GaO4TlZn (R3m, rhombohedral)
functional: DFT-PBE
bulk modulus: 140 GPa

RhIr2 (P-3m1)
functional: DFT-PBEsol
theoretical band gap: 0.0 eV

BrF5Li6 (P2/m, monoclinic)
functional: rev-vdW-DF2
remark: doubtful
hole mass (harmonic mean over directions): 0.577 m_e

Se2TeZn3 (P6_3mc, hexagonal)
functional: PET-OMAD-S+D3(BJ) (machine-learned potential)
volume: 23 Å³ per atom

CGe5Si6 (P3m1, trigonal), at p = 2 GPa
functional: MACE-MPA-0 (machine-learned potential)
volume: 19 Å³ per atom

Ru6Si6Zr (P6/mmm, hexagonal)
functional: DFT-PBEsol
theoretical band gap: 0.0 eV

AgAu2Pt (P-6m2, hexagonal)
functional: DFT (LDA)
density: 18.10 g/cm³
mean distance to the nearest neighbour: 2.799 Å
lattice constant a: 2.799 Å
lattice constant c: 9.421 Å
mean distance from the Ag site to its 12 nearest neighbours: 2.826 Å

Cr8LiO13 (R-3, rhombohedral)
functional: PBE+U
largest spin moment on one atom: 2.910 μB